Simulation summary

4H-silicon carbide, Tc(Si) defect, 4H polytype, charge +1, spin 1, on the quasi-cubic site of Si, about C3v symmetry, nucleus: C with 4 Si at 1.89 to 1.92 Å, 3.08 Å from the atom with the most spin
functional: HSE06
principal ¹³C hyperfine value (smallest in size): 0.24 MHz
principal ¹³C hyperfine value (middle in size): -1.62 MHz
principal ¹³C hyperfine value (largest in size): -1.62 MHz
core-polarization part of the isotropic ¹³C hyperfine coupling: 0.30 MHz